Simulation summary

B1 MgO, interstitial hydrogen neighboring a boron-on-magnesium substitution (H_i–B_Mg), charge +1, spin 1/2, about Cs symmetry, nucleus: Mg with 6 O at 2.07 to 2.12 Å, 4.69 Å from the atom with the most spin by r²SCAN on HSE06 geometries (remark: this charge is never the stable one; the isotropic part lacks core polarization) -> A_iso(²⁵Mg) -6.47 MHz, ²⁵Mg axial hyperfine parameter b (A∥ = a + 2b) -0.64 MHz